Formula  Space group  System  measured  Functional  Remark  Result
amorphous InGaZnO₄ cooled from the melt at 3 K/ps  -  O atom (bonded to 3 Ga; 3.14 Å from the defect) at an O vacancy holding one H (charge -1; as H on metal; the missing O was bonded to 2 In and 1 Zn; nearest metals In at 1.8 Å, In at 1.8 Å, Zn at 2.0 Å, Ga at 3.0 Å and Ga at 3.4 Å)  -  DFT-r2SCAN  not checked against measurements; a learned potential made the glass; metals trap two of the electrons, and in HSE06 such forms are almost never as stable as charge +1; without the cell's charged background, about 0.2 eV higher per unit of positive charge; with the core hole its sign may differ  O 1s XPS binding energy shift (initial-state approximation) referenced to the mean of all O sites in the defect-free film 1.10 eV; O 1s binding energy shift without final-state effects, relative to the same atom in the absence of the defect 0.11 eV
one arsenic atom incorporated on the cobalt sublattice of CoSi at 0.9 Å below the Co/Si-terminated (100) face  -  As moves off-site on relaxation  -  rev-vdW-DF2  this method missed its lab check on pure metals; the clean slab may be magnetic  substitution energy of As for Co (As referenced to gas-phase AsH₃ minus 3/2 H₂, Co to ferromagnetic bulk Co) -0.48 eV
a-InGaO (In:Ga = 1:1)  -  O atom (of a hydroxyl; neighbours Ga at 1.86 Å (which has 4 O), In at 2.14 Å (5 O); H at 1.038 Å; 1.04 Å from the defect) at interstitial H (charge +1; as a hydroxyl; nearest metals Ga at 2.4 Å, In at 2.7 Å, Ga at 2.8 Å, In at 2.9 Å and In at 3.1 Å)  -  HSE06 on r²SCAN geometries  such values missed their lab check; a learned potential made the glass; includes a lasting rearrangement of the glass  oxygen-17 quadrupolar coupling C_Q 6.15 MHz; electric-field-gradient (EFG) asymmetry η 0.06
MnP-type nickel monosilicide  Pnma, No. 62  Zr(Ni)  -  DFT-PBEsol  not checked against measurements  ΔEf at a hydrostatic volume change ΔV/V0 = -1.5% 267 meV; ΔEf at a hydrostatic volume change ΔV/V0 = +1.5% -259 meV; formation energy shift under -2% in-plane biaxial strain on (001) 269 meV; formation energy shift under +2% in-plane biaxial strain on (001) -328 meV; ΔEf at -1% strain under uniaxial stress along [100] 53 meV; ΔEf at +1% strain under uniaxial stress along [100] -54 meV
platinum dialuminide  Fm3̄m, No. 225  C1 (fluorite) structure, fully relaxed tensile deformation in the [100] direction  -  DFT-r2SCAN  past the first instability in r2SCAN  lateral strain ε_lat normal to the plane containing the load axis and [010] at 10% longitudinal tensile strain -3.7 %; lateral strain ε_lat normal to the plane containing the load axis and [010] at 12.5% longitudinal tensile strain -4.6 %; lateral strain ε_lat normal to the plane containing the load axis and [010] at 15% longitudinal tensile strain -5.5 %; lateral strain ε_lat normal to the plane containing the load axis and [010] at 17.5% longitudinal tensile strain -6.3 %; lateral strain ε_lat normal to the plane containing the load axis and [010] at 20% longitudinal tensile strain -7.0 %; lateral strain ε_lat normal to the plane containing the load axis and [010] at 22.5% longitudinal tensile strain -7.7 %
HfO₂ glass  -  one N2 molecule, most stable site in a single supercell, center 2.18 Å from the nearest unperturbed host atom, shortest guest–host distance d(N–O) = 2.34 Å  -  PBE0-D3(BJ) on r²SCAN+rVV10 geometries  not checked against measurements; a learned potential made the glass; for the intact gas, which may also react with the glass  gas insertion energy E_ins (w.r.t. the free gas, negative for binding) 1.51 eV
hydrolytic Si–O cleavage facilitated by aqueous F⁻ in a SiF₃-OSiH₃ cluster representing SiO₂  -  3 added explicit waters, c(etchant) = 1 mol/L, along the associative path  -  ωB97M-V/SMD//B3LYP-D4  this method missed its lab check  E_elec(RC) rel. to isolated reactants -30.5 kJ/mol; electronic energy of the first intermediate (adduct) relative to the separated reactants -103.7 kJ/mol; electronic energy of transition state 2, where the silicon–oxygen bond forms, relative to infinitely separated reactants -84.6 kJ/mol; ΔE_elec of INT2 (adduct) vs. separated reactants -111.6 kJ/mol; relative electronic energy of TS3 (transfer of 2 H, separated reactants = 0) -71.9 kJ/mol; third-intermediate (adduct) electronic energy relative to the reactants at infinite separation -78.1 kJ/mol
w-AlN:In with In at 16.7% of cation sites  -  zero pressure, single Al₄₀In₈N₄₈ SQS realization, lowest switching path found with all atoms free to move independently, 48 f.u.  -  HSE06 on r²SCAN+rVV10 geometries  not checked against measurements  ΔEsw (switching barrier) 90.3 meV per formula unit
cobalt (0001) substrate carrying an adsorbed layer of atomic boron  -  0.85 nm² surface supercell  -  RPBE//rev-vdW-DF2  not checked against measurements; lies above a mixture of thinner and denser layers in rev-vdW-DF2  average formation energy per adsorbate at a coverage of 4.7 nm⁻², relative to gas-phase BH₃ and H₂ -0.58 eV; average formation energy per adsorbate at a coverage of 7.1 nm⁻², relative to gas-phase BH₃ and H₂ -0.75 eV
amorphous Zn2SiO4  -  reaction Si-O + H2O → Si-OH + H-O of one molecule with one Si-O bond, at one 1.59 Å bond picked for a low product, with the attacked Si bonded to 4 O, and the leaving O to 1 Si and 1 Zn at an angle of 145° to the bond  -  r²SCAN+rVV10  a learned potential made the glass; the molecule splits at another bond first  calculated Γ–Γ gap of the periodic cell in the product configuration 2.73 eV
clean Mo(110)  -  reaction [C5H14NSi]* + InMe3 → Me* + [C5H14NSi]InMe2* (InMe3 = trimethylindium) at a full inhibitor layer of (dimethylamino)trimethylsilane (bound by SiMe3(NMe2) → SiC5H14N* + ½ H2; 2.0 per nm²), 1.54 nm² supercell, gas pressure 10 Pa  -  transition-state theory on optB88-vdW//r²SCAN+rVV10  not checked against measurements; from a constrained structure, not a true saddle; the product can fall back, so it assumes a further step that takes 1 s; with estimated vibrations  log10 of the net turnover frequency in s⁻¹ at 150 °C, neglecting competing reactions -17.1; log10 of the net turnover frequency in s⁻¹ at 250 °C, neglecting competing reactions -16.7; log10 of the net turnover frequency in s⁻¹ at 350 °C, neglecting competing reactions -16.3
Si(001)-(2×1):Cl at an in-plane strain of +1.5%  -  reaction H2(g) + Cl* → H* + HCl(g) (exchange with a surface group; the two bonds swap partners) at a surface Si atom, surface cell area 2.44 nm²  -  RPBE//r²SCAN+rVV10  not checked against measurements  energy barrier measured from the adsorbed state 2.27 eV; transition state energy with respect to the isolated reactants 2.28 eV; backward barrier from the adsorbed products 1.72 eV
gaseous TiF3(NH3)⁻  -  singlet, in loosely held pieces, anion of: amminetrifluorotitanium  -  PBE0-D3(BJ)//ωB97X-D3(BJ)  a ground state's spin is unsure  S–T gap E_triplet − E_singlet (without ZPVE) -0.06 eV
gas-phase reaction [ZrI4]2 → 2 ZrI4  -  -  -  a collision-limit estimate on CCSD(T)//PBE0-D3(BJ)  not checked against measurements; at the collision or kT/h limit  upper bound on log10(k∞/s⁻¹) at 200 °C 13.0
B3-type AlN with Y at 50% cation-site occupancy  -  cell and ions relaxed to zero stress, single Al₂₄Y₂₄N₄₈ SQS cell  -  DFT-r2SCAN  not checked against measurements  energy relative to the wurtzite phase 163.1 meV per formula unit
amorphous mixed oxide of indium, gallium and zinc in the atomic proportions 2:1:2  -  In atom (bonded to 5 O; 3.85 Å from the defect) at an O vacancy (charge +2; the missing O was bonded to 3 In; nearest metals In at 2.5 Å, In at 2.5 Å, In at 2.5 Å, In at 3.3 Å and Zn at 3.4 Å)  -  DFT-r2SCAN  such values missed their lab check, which had only other elements; a learned potential made the glass; includes a lasting rearrangement of the glass  ¹¹⁵In C_Q -283 MHz; electric-field-gradient (EFG) asymmetry η 0.79
4H-silicon carbide  -  Cr(Si), charge-state-specific ground-state geometry  SiC (4H, P63mc): defect level below the conduction band 0.74 eV (for Cr, acceptor, Cr3 centre, DLTS and radiotracer)  DFT-HSE06  not checked against measurements  charge-state transition level (-1/0) referenced to the VBM 2.41 eV; pressure derivative of the (0/-1) level position above the valence-band maximum 14 meV/GPa; shift per unit pressure of the (0/-1) trap depth measured from the conduction band edge, EC − ET -11 meV/GPa
amorphous SiO₂ with 4.1 OH/nm²  -  reaction O-H* + Mo(PhEt)2 → O-Mo(PhEt)(PhEt·H)* (Mo(PhEt)2 = bis(ethylbenzene)molybdenum) at a full inhibitor layer of (dimethylamino)trimethylsilane (bound by SiMe3(NMe2) + H* → SiC3H9* + C2H7N; 2.8 per nm²), less one molecule per cell,, 1.45 nm² surface unit cell  -  rev-vdW-DF2//r²SCAN+rVV10  not checked against measurements; a spectator ligand has slipped on or left its metal; from a constrained structure, not a true saddle; one patch of a glass that a learned potential made; the slab has a lower form  TS energy relative to separated reactants 1.74 eV; reaction barrier from the adsorbed state 2.51 eV; ΔETS, inhibited minus uninhibited surface, each at its best site 1.78 eV
CF₃OCH₂⁺ + H + 2e⁻ channel in electron ionization of gaseous CF₃OCH₃  -  parent molecule: methyl trifluoromethyl ether  -  r²SCAN-D4//ωB97X-D3(BJ)  -  0 K thermochemical limit for the reaction 12.30 eV
gas-phase reaction ZnH(NiPr2) → ZnH + NiPr2  -  -  -  r²SCAN-D4//PBE0-D3(BJ)  not checked against measurements  bond strength as the dissociation enthalpy at T = 298 K 284.1 kJ/mol
alpha-Al2O3  R-3c  C on Al's site next to interstitial O, charge +1, C1 symmetry, local vibrational mode: the highest of 4, mainly a stretch of O-C  -  DFT-r2SCAN  its lab check passed, but had no case like this  change in harmonic wavenumber when the defect's carbon-12 atom is replaced by carbon-13 -31.8 cm-1; harmonic wavenumber shift Δν for ¹⁸O-for-¹⁶O substitution at one oxygen atom 1.38 Å from the defect's carbon -7.9 cm-1
the gas-phase dissociative ionization e⁻ + GeCl3(OEt) → GeCl2(OEt)⁺ + Cl + 2 e⁻  -  -  -  r²SCAN-D4//ωB97X-D3(BJ)  not checked against measurements  0 K thermochemical limit for the reaction 11.77 eV
Ga₃Pd₅  Pbam, No. 55  at the r2SCAN equilibrium geometry, lattice constants ordered c < a < b  -  PBEsol + Boltzmann transport with a constant mean free path  not checked against measurements  transverse orbital magnetoresistance Δρ/ρ at Bλ = 100 T nm (averaged over three axes) 2.3 %; transverse orbital magnetoresistance Δρ/ρ at Bλ = 1000 T nm (averaged over three axes) 49 %; longitudinal orbital magnetoresistance Δρ/ρ at Bℓ = 100 T nm, averaged over three axes 1.4 %; longitudinal orbital magnetoresistance Δρ/ρ at Bℓ = 1000 T nm, averaged over three axes 21 %
wurtzite aluminum nitride  P6₃mc, No. 186  v(N)-C(N) associate, charge -1, spin 1/2, about Cs symmetry, nucleus: Al with 3 N at 1.89 to 1.91 Å, 3.07 Å from the atom with the most spin  -  r²SCAN on HSE06 geometries  the isotropic part lacks core polarization  ²⁷Al Fermi contact coupling A_iso 200 MHz; ²⁷Al anisotropic hyperfine constant b (A∥ = a + 2b) 14.6 MHz
HZO  Pc, No. 7  Hᵢ-Si(Hf) associate, polar orthorhombic phase, Hf and Zr in alternate (001) planes, charge -1, atom: O with 1 Hf at 2.07 Å and 2 Zr at 2.07 to 2.15 Å, 2.2 Å from the defect  -  PBEsol ΔSCF on r²SCAN geometries  such values missed their lab check  O 1s XPS chemical shift vs. the equivalent site in the defect-free crystal -0.85 eV; O 1s binding energy minus its site-averaged value in the defect-free lattice -0.62 eV
gaseous GeF(NH2)  -  name: amidofluorogermanium  -  ωB97M-V//ωB97X-D3(BJ)  not checked against measurements  vertical ionization potential 10.40 eV; adiabatic ionization energy 9.62 eV; adiabatic electron affinity EA_ad 0.09 eV; VDE of the anion 0.78 eV
clean (100)-oriented TiN surface  -  reaction MeSH → SMe* + H* (by S-H scission, with the H going to the surface's N; MeSH = methanethiol), 1.16 nm² surface unit cell  -  r²SCAN+rVV10  this method missed its lab check on barriers  reaction barrier from the adsorbed state 0.30 eV; TS energy relative to separated reactants -0.50 eV
amorphous Si₃N₄ with 4.3 NH₂ and 4.3 NH per 100 Å² of surface  -  TaCl5 adsorbed, 1.16 nm² surface unit cell  -  transition-state theory on ωB97M-V//r²SCAN+rVV10  not checked against measurements; includes a surface proton's move; one patch of a glass that a learned potential made; the slab has a lower form  Arrhenius activation energy Ea,des for desorption of the intact molecule, T = 250 °C 2.01 eV; log10 of the first-order rate constant for molecular desorption in s⁻¹ at 150 °C -5.5; log10 of the first-order rate constant for molecular desorption in s⁻¹ at 250 °C -0.9; log10 of the first-order rate constant for molecular desorption in s⁻¹ at 350 °C 2.2; log10 of the first-order rate constant for molecular desorption in s⁻¹ at 450 °C 4.4
formation of NH* and adsorbed atomic carbon from CNH* on Al-terminated gamma-TiAl(110)  -  -  -  r²SCAN+rVV10//rev-vdW-DF2  the same calculation in rev-vdW-DF2 missed its lab check; the slab's lower magnetic state isn't used  intrinsic activation energy of the surface step, from the adsorbed reactant 0.66 eV
MgO  Fm-3m  interstitial Na, with the pure elements as reservoirs  -  rev-vdW-DF2 with HSE06 band edges  a lower state may be missing; not checked against measurements  E_form (EF at midgap) 6.57 eV; q minimizing the formation energy E_f(q) at EF = Eg/2 above the VBM 1 e
Ti-doped t-HfO₂ (P42/nmc, 6.25% Ti on cation sites)  -  coherent with the (111) plane of the polar phase at -2% biaxial strain, in its own most stable orientation, one SQS supercell (Hf₃₀Ti₂O₆₄)  -  DFT-r2SCAN  the same calculation in r2SCAN+rVV10 missed its lab check; the tetragonal cell is distorted, and is tetragonal only on average  mean static relative permittivity at constant strain 23.9; static permittivity normal to the film at fixed strain, with its fourfold axis at about 55° to the film's normal 18.1; lowest principal static dielectric constant at constant strain 16.0; middle principal static relative permittivity at fixed strain 21.4; highest principal static k value at fixed strain 34.2
A-type lanthanum oxide  -  C(O), charge -1, spin 1/2, on the O site with 6 La at a mean 2.73 Å, about D3d symmetry, nucleus: O with 4 La at 2.35 to 2.43 Å, 5.07 Å from the atom with the most spin, mean of 6 alike  -  DFT-HSE06  -  ¹⁷O isotropic hyperfine coupling constant -3.04 MHz; anisotropic ¹⁷O hyperfine coupling constant b (A∥ = a + 2b) -0.90 MHz; CQ(¹⁷O) -0.51 MHz; EFG asymmetry (Vxx − Vyy)/Vzz 0.24; local spin population from Voronoi analysis 0.005 electrons; Np↑ − Np↓ in the atom's PAW sphere 0.004 electrons